Calculated properties

Task: estimate the Ziman's formula (on r2SCAN's electron-phonon coupling, with PBEsol's spin-orbit correction) result for cubic Sc3SnB (space group Pm-3m).
Answer: rise of the phonon-limited resistivity with temperature at 300 K in r2SCAN, with any correction for spin-orbit coupling 0.422 % per K

Task: estimate the Ziman's formula (on r2SCAN's electron-phonon coupling, with PBEsol's spin-orbit correction) result for orthorhombic Sr4Pd5PtP6 (space group Immm).
Answer: rise of the phonon-limited resistivity with temperature at 300 K in r2SCAN, with any correction for spin-orbit coupling 0.361 % per K

Task: estimate the Ziman's formula (on r2SCAN's electron-phonon coupling, with PBEsol's spin-orbit correction) result for rhombohedral Ta2V3Mn (space group R-3m).
Answer: rise of the phonon-limited resistivity with temperature at 300 K in r2SCAN, with any correction for spin-orbit coupling 0.401 % per K

Task: estimate the Ziman's formula (on r2SCAN's electron-phonon coupling, with PBEsol's spin-orbit correction) result for cubic PtSbTe (space group P2_13).
Answer: rise of the phonon-limited resistivity with temperature at 300 K in r2SCAN, with any correction for spin-orbit coupling 0.345 % per K

Q: What does Ziman's formula (on r2SCAN's electron-phonon coupling, with PBEsol's spin-orbit correction) give for orthorhombic Sr3Au4Si4 (space group Immm)?
A: The rise of the phonon-limited resistivity with temperature at 300 K in r2SCAN, with any correction for spin-orbit coupling is 0.359 % per K.

Q: What does Ziman's formula (on r2SCAN's electron-phonon coupling, with PBEsol's spin-orbit correction) give for ZrTa3C4 (space group R-3m) (spin-orbit: if heavy)?
A: The rise of the phonon-limited resistivity with temperature at 300 K in r2SCAN, with any correction for spin-orbit coupling is 0.408 % per K.

Q: What does Ziman's formula (on r2SCAN's electron-phonon coupling, with PBEsol's spin-orbit correction) give for orthorhombic LuAlSi (space group Cmcm)?
A: The rise of the phonon-limited resistivity with temperature at 300 K in r2SCAN, with any correction for spin-orbit coupling is 0.387 % per K.

Q: What does Ziman's formula (on r2SCAN's electron-phonon coupling, with PBEsol's spin-orbit correction) give for tetragonal Cu4Au5 (space group I4/mmm)?
A: The rise of the phonon-limited resistivity with temperature at 300 K in r2SCAN, with any correction for spin-orbit coupling is 0.345 % per K.

Task: estimate the Ziman's formula (on r2SCAN's electron-phonon coupling, with PBEsol's spin-orbit correction) result for cubic Li2IrGa (space group F-43m).
Answer: rise of the phonon-limited resistivity with temperature at 300 K in r2SCAN, with any correction for spin-orbit coupling 0.376 % per K

Task: estimate the Ziman's formula (on r2SCAN's electron-phonon coupling, with PBEsol's spin-orbit correction) result for orthorhombic BaPd3Sb (space group Imma).
Answer: rise of the phonon-limited resistivity with temperature at 300 K in r2SCAN, with any correction for spin-orbit coupling 0.345 % per K

Q: What does Ziman's formula (on r2SCAN's electron-phonon coupling, with PBEsol's spin-orbit correction) give for orthorhombic ordered TiSn0.5Si1.5 (space group Pmmn)?
A: The rise of the phonon-limited resistivity with temperature at 300 K in r2SCAN, with any correction for spin-orbit coupling is 0.404 % per K.

Q: What does Ziman's formula (on r2SCAN's electron-phonon coupling, with PBEsol's spin-orbit correction) give for BaZr4Te8 (space group P-3m1) (spin-orbit: if heavy)?
A: The rise of the phonon-limited resistivity with temperature at 300 K in r2SCAN, with any correction for spin-orbit coupling is 0.342 % per K.